Task: estimate the ωB97X-D3(BJ) result for gaseous TeHBr⁻ (doublet, anion of: bromohydridotellurium).
Answer: harmonic frequency 1 of 3 (lowest to highest) 128 1/cm, harmonic frequency 2 of 3 (lowest to highest) 339 1/cm and harmonic frequency 3 of 3 (lowest to highest) 2192 1/cm

Task: estimate the DFT (PBEsol) result for the band of the Si-H stretch of SiH bonded to three Si (one mode per cell) at the reacting site after the step PH3(g) → PH2* + H* (at two neighbouring top atoms (bare Si and bare Si)) on H/Si(111) (H-capped everywhere but the reacting site) (1.2 nm² cell) (remark: the product may have lower forms).
Answer: ω$_{harm}$ 2089 1/cm

Q: What does rev-vdW-DF2 give for the band of the bend of OH bonded to two Hf (the lower in wavenumber of 2 such; one mode per cell) at the reacting site after the step OH* + aniline → NHPh* + H2O on hydroxylated m-HfO$_2$($\bar{1}$11) with 2.3 terminal and 2.3 bridging OH groups per nm² (1.3 nm² cell) (remark: such values missed their lab check in r2SCAN+rVV10; the product may have lower forms)?
A: The ω$_{harm}$ is 683 1/cm.

Q: What does r2SCAN meta-GGA give for Si on Ga's site next to Zn on Ga's site in InGaZnO4 (P2/m) (Ga and Zn ordered in rows, charge 0, C1 symmetry, local vibrational mode: the 2nd highest of 4) (remark: its lab check passed, but had no case like this)?
A: The harmonic vibrational wavenumber is 865 1/cm, the harmonic wavenumber for ²⁸Si → ³⁰Si isotopic substitution at the Si atom of the defect is 854 1/cm and the harmonic vibrational frequency with ¹⁸O substituted for ¹⁶O at an O site 1.64 Å from the defect Si atom is 850 1/cm.

Q: What does ωB97X-D3(BJ) give for gaseous CH2I (name: iodomethyl radical)?
A: The harmonic frequency 1 of 6 (lowest to highest) is 251 1/cm, the harmonic frequency 2 of 6 (lowest to highest) is 655 1/cm, the harmonic frequency 3 of 6 (lowest to highest) is 864 1/cm, the harmonic frequency 4 of 6 (lowest to highest) is 1381 1/cm, the harmonic frequency 5 of 6 (lowest to highest) is 3199 1/cm and the harmonic frequency 6 of 6 (lowest to highest) is 3344 1/cm.

Q: What does r²SCAN+rVV10 give for the band of the rock of NH2 bonded to Si (mixed with the rock of CH3 bonded to Si; one mode per cell) at the reacting site after the step N-H* + SiMe3Cl → N-SiMe3* + HCl on β-Si$_3$N$_4$(0001) with 6.0 NH$_2$/nm² and 6.0 NH/nm² (1.5 nm² cell) (remark: such values missed their lab check in r2SCAN+rVV10; the product may have lower forms)?
A: The ω$_{harm}$ is 844 1/cm.

Q: What does r²SCAN+rVV10 give for a gain peak (mostly the O-H stretch of weakly hydrogen-bonded OH bonded to Si; the lower in wavenumber of 2 such) in the infrared difference spectrum (after less before, reacting groups only, field normal to the surface, 20 cm-1 line width) of the step O-H* + HfCl4 → O-HfCl3* + HCl on amorphous SiO$_2$ with 4.1 OH/nm² (1.5 nm² cell) (remark: such values missed their lab check in r2SCAN+rVV10; one small patch, and a learned potential made the glass; the product may have lower forms)?
A: The ω$_{harm}$ is 3721 1/cm.

Task: estimate the r²SCAN+rVV10 result for the band of the skeletal bend at C bonded to two C and N (mixed with the skeletal bend at CH bonded to two C and Ru; the 2nd highest in wavenumber of 3 such; one mode per cell) at the reacting site after the step aniline → NHPh* + H* (aniline dissociates at a bond to H) on Ru(0001) with no preadsorbed species (1.0 nm² cell) (remark: such values missed their lab check in r2SCAN+rVV10; the product may have lower forms).
Answer: ω$_{harm}$ 509 1/cm and harmonic wavenumber after deuteration (H → D) 492 1/cm

Task: estimate the r2SCAN meta-GGA result for Hf on Al's site next to interstitial N in wurtzite AlN (P63mc) (charge -2, Cs symmetry, local vibrational mode: the highest of 3).
Answer: harmonic vibrational wavenumber 1085 1/cm, harmonic frequency calculated in the 72-atom host supercell with one k-point 1074 1/cm, harmonic LVM frequency (defect nitrogen as ¹⁵N instead of ¹⁴N) 1081 1/cm and ω$_{harm}$ (¹⁴N → ¹⁵N at an N 2.28 Å from the defect N) 1058 1/cm

Task: estimate the PBEsol at r²SCAN's lattice result for the Be–H complex (Be$_{\mathrm{Ga}}$–H$_{\mathrm{i}}$) in gallium nitride (charge 0, C3v symmetry, local vibrational mode: the 3rd highest of 5, in a phonon gap) (remark: its lab check passed, but had no case like this).
Answer: harmonic vibrational wavenumber 509 1/cm

Task: estimate the ωB97X-D3(BJ) result for gaseous FeOF (name: fluorooxoiron) (remark: a ground state's spin is unsure).
Answer: harmonic frequency 1 of 3 (lowest to highest) 38 1/cm, harmonic frequency 2 of 3 (lowest to highest) 634 1/cm and harmonic frequency 3 of 3 (lowest to highest) 944 1/cm

Q: What does HSE06 at r²SCAN's lattice give for the Cl–N complex (Cl$_{\mathrm{C}}$–N$_{\mathrm{i}}$) in 4H-silicon carbide (#186) (4H polytype, charge 0, Cs symmetry, local vibrational mode: the only one found about its light atoms)?
A: The harmonic vibrational wavenumber is 1175 1/cm.

Q: What does RPBE at r²SCAN's lattice give for Be replacing Al (Be$_{\mathrm{Al}}$) in α-alumina (#167) (charge +1, C1 but nearly C3 symmetry, local vibrational mode: the highest of 2) (remark: its lab check passed, but had no case like this; may lie within the host's longitudinal optical band)?
A: The harmonic vibrational wavenumber is 912 1/cm.

Task: estimate the r²SCAN+rVV10 result for the band of the rock of CH3 bonded to Si (mixed with the antisymmetric Si-C stretch of CH3 bonded to Si; the 3rd highest in wavenumber of 3 such; 2 modes per cell) at the reacting site after the step O-H* + SiMe3(NMe2) → O-SiMe3* + HNMe2 on hydroxylated m-ZrO$_2$($\bar{1}$11) (4.5 μ-OH per nm²) (1.3 nm² cell) (remark: such values missed their lab check in r2SCAN+rVV10; the product may have lower forms).
Answer: harmonic vibrational frequency (intensity-weighted average) 680 1/cm and harmonic wavenumber after deuteration (H → D) 530 1/cm

Task: estimate the ωB97X-D3(BJ) result for gaseous SnFCl2⁺ (singlet, cation of: dichlorofluorotin).
Answer: harmonic frequency 1 of 6 (lowest to highest) 100 1/cm, harmonic frequency 2 of 6 (lowest to highest) 127 1/cm, harmonic frequency 3 of 6 (lowest to highest) 150 1/cm, harmonic frequency 4 of 6 (lowest to highest) 430 1/cm, harmonic frequency 5 of 6 (lowest to highest) 496 1/cm and harmonic frequency 6 of 6 (lowest to highest) 725 1/cm

Q: What does ωB97X-D3(BJ) give for gaseous PdOBr⁻ (triplet, anion of: bromooxopalladium)?
A: The harmonic frequency 1 of 4 (lowest to highest) is 90 1/cm, the harmonic frequency 2 of 4 (lowest to highest) is 92 1/cm, the harmonic frequency 3 of 4 (lowest to highest) is 218 1/cm and the harmonic frequency 4 of 4 (lowest to highest) is 742 1/cm.